Calculated properties

When NbMoCN (space group R3m) (-2% biaxial strain in the (0001) plane) is calculated with DFT-PBE, the volume is 10.7 Å³/atom.
When KNaGeAs2 (space group Ima2, #46) (ε_biax = -1% in the (001) plane) is calculated with HSE06@PBE, the calculated smallest direct gap is 1.370 eV.